First-principles data

## HfCrPt6 (P4/mmm, #123), neutral Cr antisite on the Pt site (next to 4 Hf and 8 Pt), 32-site supercell
r²SCAN results
mean radial shift ⟨Δr⟩ of the defect's first neighbours (negative if inward): -0.016 Å
greatest distance moved by any host atom: 0.061 Å

## Ti7Nb3Ga3Sb3 (P-62m, #189), neutral Ti vacancy (8-fold site), 32-site supercell
r²SCAN results
mean radial shift ⟨Δr⟩ of the defect's first neighbours (negative if inward): -0.082 Å
greatest distance moved by any host atom: 0.174 Å

## Pd2Au3AgIn3 (P-62m, #189), neutral In antisite on the Au site, 27-site supercell
r²SCAN results
mean radial shift ⟨Δr⟩ of the defect's first neighbours (negative if inward): 0.028 Å
greatest distance moved by any host atom: 0.115 Å

## Y3Rh9Sn3Si2 (P-62m, #189), neutral Rh vacancy (12-fold site), 34-site supercell
r²SCAN results
mean radial shift ⟨Δr⟩ of the defect's first neighbours (negative if inward): -0.022 Å
greatest distance moved by any host atom: 0.104 Å

## CaAg2Zn2 (I4/mmm, #139), neutral Ag vacancy, 25-site supercell
r²SCAN results
mean radial shift ⟨Δr⟩ of the defect's first neighbours (negative if inward): -0.266 Å
greatest distance moved by any host atom: 0.745 Å

## CdHgTe2 (P21/c, #14), neutral Hg antisite on the Cd site, 32-site supercell
rVV10 results
mean radial shift ⟨Δr⟩ of the defect's first neighbours (negative if inward): 0.026 Å
greatest distance moved by any host atom: 0.040 Å

## Ag3Zn4Al2 (C2/m, #12), neutral Ag vacancy (next to 2 Ag, 4 Al and 6 Zn), 36-site supercell
r²SCAN results
mean radial shift ⟨Δr⟩ of the defect's first neighbours (negative if inward): -0.082 Å
greatest distance moved by any host atom: 0.126 Å

## HfSnO4 (I-4m2, #119), neutral Sn vacancy, 30-site supercell
r²SCAN results
mean radial shift ⟨Δr⟩ of the defect's first neighbours (negative if inward): 0.164 Å
greatest distance moved by any host atom: 0.224 Å